- hexagonal boron nitride, Mg_B–B_N center, at the measured lattice, charge +2, spin 1/2, about Cs symmetry, nucleus: B with 3 N at 1.43 to 1.54 Å, 2.45 Å from the atom with the most spin: DD-PBE0 on HSE06 geometries isotropic ¹¹B hyperfine coupling a 8.34 MHz, axial ¹¹B hyperfine coupling b (A∥ = a + 2b) -1.18 MHz, quadrupole coupling eQVzz/h of ¹¹B 3.60 MHz, net spin on the atom (in its Voronoi cell) 0.037 electrons